Compound & Symmetry & Case & Functional & Remark & Result \\
\hline
magnesium cadmium zinc telluride MgCdZnTe$_{3}$ & P3m1, No. 156 & - & r²SCAN & - & mean electron mass 0.14 electron masses \\
Fe6CoPd & Amm2 & +2.25% shear strain between [100] and [010] & r²SCAN & - & density of states within about 0.2 eV of the Fermi level 0.414 states/eV per atom; spin polarisation near the Fermi level -39.33 %; largest spin moment on one atom 2.968 μB \\
ordered MgIn$_{0.5}$Al$_{1.5}$O$_{4}$ & R-3m, No. 166 & - & SevenNet-l3i5 (machine-learned potential) & - & elastic constant C44 70.38 GPa \\
titanium platinum nickel silicide TiPt$_{2}$NiSi$_{4}$ & Pm, No. 6 & - & PBE & - & energy of formation -0.55 eV per atom \\
ordered Hf$_{0.5}$Zr$_{0.5}$MoN$_{2}$ & Pmm2, No. 25 & - & PBEsol & - & density of states within about 0.2 eV of the Fermi level 0.310 states/eV per atom \\
Mg3BiPAs2 & P-6m2 & at 2 GPa & r²SCAN & without LO-TO splitting & top optical phonon 451 cm⁻¹ \\
ZrTaTi6Si8 & Pmm2 & at 12 GPa & TPSS & - & theoretical band gap 0.00 eV \\
ordered In$_{0.5}$Al$_{0.5}$N & P3m1, No. 156 & under 4.5 GPa pressure & PBEsol & - & volume 12.6 Å³ per atom \\